Computed values

Within DD-r2SCAN + one-dimensional multiphonon theory with HSE06 coupling, an As dopant on an O site (AsO) in monoclinic HfO<sub>2</sub> (on the O site with 3 Hf neighbours at a mean 2.08 Å, net spin 0 μB at charge +1 and 1 μB at charge 0) (remark: it has rearranged away from the named sites; a lower electronic state was found; one charge is never the lowest (negative U); from an extrapolated curve; near or past the s-wave limit, so it only shows fast capture; depends on where the coupling is taken; such values missed their lab check badly, and real capture can be far faster) is found to have a direct multiphonon capture cross-section at 300 K (electron capture at charge +1) of 4.8e-15 cm².
CH<sub>3</sub>NH<sub>2</sub>* → CH<sub>3</sub>NH* + H* on Co/Si-terminated CoSi<sub>2</sub>(110) was studied in RPBE//rev-vdW-DF2, where its activation barrier from the adsorbed reactant equals 1.09 eV and its energy of the transition state relative to the gas-phase reactant equals 0.44 eV.